Calculated properties

Formula  Space group  System  Functional  Remark  Result
ordered Mg<sub>0.25</sub>Zn<sub>0.75</sub>O  P3m1, No. 156  -0.5% isotropic strain within the (0001) plane  rigid-ion Morse (force field)  -  energy relative to the unstrained cell 0.330 meV/atom; mean in-plane stress, positive in tension -0.901 GPa
PrFe2Ge2  I4/mmm  +1.12% shear strain between [100] and [001]  MACE-MPA-0 (machine-learned potential)  doubtful: it relaxed to a cell whose proportions differ from the given one's by over 8%  energy relative to the unstrained cell 0.437 meV/atom; shear stress 0.753 GPa
ordered Ge<sub>0.5</sub>Si<sub>2.5</sub>N<sub>4</sub>  I-4, No. 82  -2% isotropic strain within the (110) plane  PBEsol  -  energy relative to the unstrained cell 13.81 meV/atom; mean in-plane stress, positive in tension -11.30 GPa
SrCaAsI  Pmm2  +1% biaxial strain in the (001) plane, other dimensions held  PET-OMat-S+D3(BJ) (machine-learned potential)  -  energy relative to the unstrained cell 1.269 meV/atom; mean in-plane stress, positive in tension 0.458 GPa
CoAg<sub>2</sub>Al<sub>5</sub>  P-3m1, No. 164  uniaxial strain ∥ [0001]: +1.6%  EAM (force field)  doubtful: it relaxed to a cell whose proportions differ from the given one's by over 8%  energy relative to the unstrained cell 1.014 meV/atom; uniaxial stress, positive in tension 1.271 GPa
h-boron nitride  P6<sub>3</sub>/mmc, No. 194  [1-100] axis strained by +1.5%, remaining dimensions unchanged  GFN1-xTB (tight binding)  -  energy relative to the unstrained cell 5.298 meV/atom; uniaxial stress, positive in tension 12.17 GPa
EuRu<sub>2</sub>GaAs  I4mm, No. 107  biaxially strained by +1.5% in the (001) plane, cell otherwise fixed  MACE-MPA-0 (machine-learned potential)  -  energy relative to the unstrained cell 5.670 meV/atom; mean in-plane stress, positive in tension 3.100 GPa
ordered KNaSi<sub>0.25</sub>Ge<sub>0.75</sub>As<sub>2</sub>  C2, No. 5  -1.2% isotropic strain within the (001) plane  PET-OMat-S (machine-learned potential)  -  energy relative to the unstrained cell 0.871 meV/atom; mean in-plane stress, positive in tension -0.401 GPa
PbSn<sub>4</sub>Se<sub>5</sub>  I4/mmm, No. 139  +2.4% isotropic strain within the (001) plane  PBE  doubtful  energy relative to the unstrained cell 12.08 meV/atom
HfTa<sub>2</sub>WC<sub>4</sub>  R3m, No. 160  -1% isotropic strain within the (0001) plane  MACE-MPA-0 (machine-learned potential)  -  energy relative to the unstrained cell 4.357 meV/atom; mean in-plane stress, positive in tension -6.293 GPa
1T-tin(IV) selenide  -  uniaxial strain ∥ [0001]: -2.25%  LDA  -  energy relative to the unstrained cell 1.317 meV/atom; uniaxial stress, positive in tension -0.661 GPa
CsLaAl<sub>2</sub>Ge<sub>2</sub>  Pmm2, No. 25  biaxially strained by +2.4% in the (001) plane, cell otherwise fixed  PBE  doubtful  energy relative to the unstrained cell 9.000 meV/atom
Ga<sub>2</sub>AlAs<sub>3</sub>  P3m1, No. 156  +0.8% isotropic strain within the (0001) plane  PBE  -  energy relative to the unstrained cell 1.154 meV/atom; mean in-plane stress, positive in tension 1.102 GPa
Ge<sub>6</sub>SSe<sub>2</sub>Te<sub>3</sub>  C2, No. 5  +1% isotropic strain within the (001) plane  PBE  -  energy relative to the unstrained cell 0.708 meV/atom; mean in-plane stress, positive in tension 0.557 GPa
ordered WTe<sub>1.5</sub>S<sub>0.5</sub>  -  freestanding sheet, biaxial in-plane strain ε = +1.5%  PBEsol  -  energy relative to the unstrained cell 5.370 meV/atom; mean in-plane stress, positive in tension 1.787 N/m
TaWMoP<sub>3</sub>  Amm2, No. 38  [100] axis strained by +2.4%, remaining dimensions unchanged  PET-MAD-S 1.6 (machine-learned potential)  -  energy relative to the unstrained cell 11.59 meV/atom; uniaxial stress, positive in tension 10.39 GPa